First-principles data

crystal  symmetry  system  functional  result
hexagonal boron nitride  -  vacant boron site, measured cell parameters, net charge -2, electron spin 1/2, defect symmetry close to Cs  PBEsol on HSE06 geometries  total net spin on boron atoms 0.04 electrons; total net spin on nitrogen atoms 0.96 electrons
α-quartz SiO2  P3221  B on Si's site next to C on O's site, charge 0, spin 1/2, about C1 symmetry  HSE  total net spin on boron atoms 0.01 electrons; total net spin on carbon atoms 0.74 electrons; total net spin on oxygen atoms 0.21 electrons; total net spin on silicon atoms 0.04 electrons